crystal; symmetry; system; method; remark; result; experiment
Ca2LaAgF8 (calcium lanthanum silver fluoride); I4/mmm; -; GGA-PBEsol; -; "G_H 30.04 GPa; VRH-averaged elastic modulus E 80.17 GPa; c11 125.8 GPa; c12 49.60 GPa; c13 57.28 GPa"; -
intermetallic Nb3Mo2Pd; P4/mmm; -; PET-MAD-S 1.6 (machine-learned potential); -; "G_H 71.29 GPa; VRH-averaged elastic modulus E 188.3 GPa; c11 307.1 GPa; c12 121.2 GPa; c13 109.8 GPa; c33 284.9 GPa"; -
intermetallic CoNiAg; I4mm; -; EAM (force field); -; "G_H 43.57 GPa; VRH-averaged elastic modulus E 117.8 GPa; Poisson's ratio from the Hill-averaged bulk and shear moduli 0.352; longitudinal acoustic velocity (polycrystalline average) 4.521 km/s; polycrystalline shear wave velocity 2.161 km/s; Θ_D (elastic) 304.8 K"; -
intermetallic LaYAgMg; P4mm; -; PET-MAD-S 1.6 (machine-learned potential); doubtful: it relaxed to a cell whose proportions differ from the given one's by over 8%; "G_H 17.75 GPa; VRH-averaged elastic modulus E 46.98 GPa; c11 57.60 GPa; c12 33.85 GPa; c13 39.87 GPa; c33 56.54 GPa"; -
intermetallic Ca2RuZn3; R-3m; -; PET-MAD-S 1.6 (machine-learned potential); -; "G_H 27.89 GPa; VRH-averaged elastic modulus E 74.28 GPa; c11 92.91 GPa; c12 50.66 GPa; c13 64.29 GPa; c33 139.1 GPa"; -
MgHg3O4; Cmcm; -; MACE-MPA-0 (machine-learned potential); doubtful: it relaxed to a cell whose proportions differ from the given one's by over 8%; "G_H 13.30 GPa; VRH-averaged elastic modulus E 37.73 GPa; Poisson's ratio from the Hill-averaged bulk and shear moduli 0.418; longitudinal acoustic velocity (polycrystalline average) 3.397 km/s; polycrystalline shear wave velocity 1.272 km/s; Θ_D (elastic) 165.8 K"; -
Co8Al3C; P422; -; PET-OMat-S (machine-learned potential); -; "G_H 28.45 GPa; VRH-averaged elastic modulus E 80.15 GPa; c11 212.6 GPa; c12 174.0 GPa; c13 108.9 GPa; c33 159.8 GPa"; -
BaSrPH; P63mc; -; GGA-PBEsol; -; "G_H 15.87 GPa; VRH-averaged elastic modulus E 41.13 GPa; c11 56.27 GPa; c12 31.96 GPa; c13 20.28 GPa"; -
TiAl; P63/mmc; -; PET-OMAD-S (machine-learned potential); -; "G_H 61.78 GPa; VRH-averaged elastic modulus E 151.2 GPa; c11 149.5 GPa; c12 58.12 GPa; c13 51.99 GPa; c33 205.0 GPa"; "TiAl (P4/mmm): Young's modulus = 176 GPa (polycrystal, 298 K, stoichiometric binary); TiAl (γ, P4/mmm): shear modulus = 75.7 GPa (298 K)"
intermetallic CaPdAu6; I4/mmm; -; PET-MAD-S 1.6 (machine-learned potential); -; "G_H 24.99 GPa; VRH-averaged elastic modulus E 69.72 GPa; c11 127.0 GPa; c12 97.96 GPa; c13 100.6 GPa; c33 144.6 GPa"; -
CuSi2P3; Imm2; -; SOGGA; -; "G_H 54.19 GPa; VRH-averaged elastic modulus E 139.4 GPa; Poisson's ratio from the Hill-averaged bulk and shear moduli 0.287; longitudinal acoustic velocity (polycrystalline average) 7.344 km/s; polycrystalline shear wave velocity 4.016 km/s; Θ_D (elastic) 513.4 K"; -
Ba3SiSe4O; R3m; -; MACE-MPA-0 (machine-learned potential); -; "G_H 15.06 GPa; VRH-averaged elastic modulus E 39.22 GPa; c11 69.59 GPa; c12 36.85 GPa; c13 19.71 GPa; c33 34.19 GPa"; -
NaCuHgGeSSe3; P1; -; GGA-PBEsol; -; "G_H 13.54 GPa; VRH-averaged elastic modulus E 36.78 GPa; Poisson's ratio from the Hill-averaged bulk and shear moduli 0.358; longitudinal acoustic velocity (polycrystalline average) 3.385 km/s; polycrystalline shear wave velocity 1.590 km/s; Θ_D (elastic) 183.8 K"; -
Ta3Mo3Ge2Si; P-62m; -; SevenNet-0 (machine-learned potential); -; "G_H 34.56 GPa; VRH-averaged elastic modulus E 97.38 GPa; c11 228.1 GPa; c12 162.6 GPa; c13 158.3 GPa; c33 195.6 GPa"; -
CsIrTe2 (cesium iridium telluride); P-3m1; -; SevenNet-l3i5 (machine-learned potential); -; "G_H 18.17 GPa; VRH-averaged elastic modulus E 47.47 GPa; c11 71.09 GPa; c12 27.82 GPa; c13 25.31 GPa; c33 68.24 GPa"; -
MgGa2GeN4; Pmm2; -; GGA-PBEsol; -; "G_H 89.34 GPa; VRH-averaged elastic modulus E 227.0 GPa; Poisson's ratio from the Hill-averaged bulk and shear moduli 0.270; longitudinal acoustic velocity (polycrystalline average) 7.377 km/s; polycrystalline shear wave velocity 4.138 km/s"; -
Li6BiSb (lithium bismuth antimonide); P4/mmm; 1 + 1 superlattice; PET-MAD-S 1.6 (machine-learned potential); -; "G_H 23.76 GPa; VRH-averaged elastic modulus E 56.55 GPa; Poisson's ratio from the Hill-averaged bulk and shear moduli 0.190; longitudinal acoustic velocity (polycrystalline average) 3.808 km/s; polycrystalline shear wave velocity 2.356 km/s; Θ_D (elastic) 294.9 K"; -
Ca2AuSb (calcium gold antimonide); Fm-3m; -; GGA-PBEsol; -; "G_H 30.38 GPa; VRH-averaged elastic modulus E 76.05 GPa; c11 102.8 GPa; c12 25.15 GPa; c44 25.77 GPa"; -
Cd5SeTe4; R3m; -; PET-OMat-S (machine-learned potential); -; "G_H 13.53 GPa; VRH-averaged elastic modulus E 36.08 GPa; c11 57.80 GPa; c12 26.87 GPa; c13 23.21 GPa; c33 62.19 GPa"; -
BiMoN3 (bismuth molybdenum nitride); Pmc21; -; GGA-PBEsol; -; "G_H 48.03 GPa; VRH-averaged elastic modulus E 122.9 GPa; Poisson's ratio from the Hill-averaged bulk and shear moduli 0.279; longitudinal acoustic velocity (polycrystalline average) 4.354 km/s; polycrystalline shear wave velocity 2.410 km/s"; -
intermetallic MgZr2Ta; Cmmm; -; PET-MAD-S 1.6 (machine-learned potential); -; "G_H 33.76 GPa; VRH-averaged elastic modulus E 88.53 GPa; Poisson's ratio from the Hill-averaged bulk and shear moduli 0.311; longitudinal acoustic velocity (polycrystalline average) 4.068 km/s; polycrystalline shear wave velocity 2.130 km/s; Θ_D (elastic) 254.6 K"; -
AuAgSn4; P2/m; -; PET-OMAD-S (machine-learned potential); -; "G_H 7.94 GPa; VRH-averaged elastic modulus E 22.85 GPa; Poisson's ratio from the Hill-averaged bulk and shear moduli 0.438; longitudinal acoustic velocity (polycrystalline average) 2.878 km/s; polycrystalline shear wave velocity 0.955 km/s; Θ_D (elastic) 111.0 K"; -
SrCa5Se6; C2/m; -; PET-OMat-S (machine-learned potential); -; "G_H 31.05 GPa; VRH-averaged elastic modulus E 76.50 GPa; Poisson's ratio from the Hill-averaged bulk and shear moduli 0.232; longitudinal acoustic velocity (polycrystalline average) 4.803 km/s; polycrystalline shear wave velocity 2.837 km/s; Θ_D (elastic) 310.7 K"; -
LuAlBr4Cl2; C2; -; rVV10; -; "G_H 9.02 GPa; VRH-averaged elastic modulus E 23.30 GPa; maximum zone-centre vibrational frequency of the computational cell 320.6 1/cm; excess enthalpy over a mechanical mixture of C2 LuAlCl6 and C2 LuAlBr6 0.669 meV/atom; Poisson's ratio from the Hill-averaged bulk and shear moduli 0.292"; -